Q: What does r²SCAN give for Ga2CdSiN4 (space group No. 121) (at a pressure of 10 GPa) (remark: without LO-TO splitting)?
A: The highest-frequency Γ mode without LO–TO splitting is 878 cm⁻¹.